- ZrScN2 in R-3m, No. 166, N-site O (O_N), 1 in every 14 substituted: DFT-PBEsol substitution energy E_sub -1.89 eV
- InAg in P2_1/m, No. 11, (1 0 0) surface, 13.0-Å-thick slab: HISS (remark: doubtful: it includes the strain energy of another functional's geometry) surface energy γ 0.56 J m⁻²
- ordered Mg0.5Cd0.5S0.5Se0.5 in Pmn2_1, No. 31, (1 0 0) surface, 6.2-Å-thick slab: DFT (LDA) ionization potential 6.08 eV
- B2 ScPt in Pm-3m, (110) surface, 9.2 Å film: DFT-r2SCAN nearest-neighbor distance averaged over all atoms 2.749 Å, slab thickness d between the centres of the outermost atoms 6.997 Å, shortest interatomic distance d_min 2.671 Å
- ordered Ta0.25Nb0.75As0.25P0.75 in Cm, No. 8, P-site Sb (Sb_P) (site 5 of 6), 1 in every 12 substituted: r2SCAN+SOC density of states N(E) averaged over approximately E_F ± 0.4 eV 0.227 states/eV per atom
- La2ZnO4 in P-1, As substituting for O (site 4 of 4), 1 in 16: DFT-r2SCAN total spin moment per cell 1 μ_B, maximum spin magnetic moment on a single atom 0.374 μ_B
- BiSc8Sb5 in I-4, No. 82, Sb-site Sn (Sn_Sb) (site 1 of 2), 1 in every 10 substituted: DFT-PBEsol density of states N(E) averaged over approximately E_F ± 0.4 eV 0.938 states/eV per atom
- Au5Ta in C2/m, No. 12, (1 1 0) surface, 5.6-Å-thick slab: DFT-HSE06 density of states N(E) averaged over approximately E_F ± 0.2 eV 0.312 states/eV per atom